We ran PBEsol on rhombohedral Bi6MoO12 (R-3) and found that its mean electronic relative permittivity is 7.935 and its long-wavelength refractive index (mean over directions) is 2.817.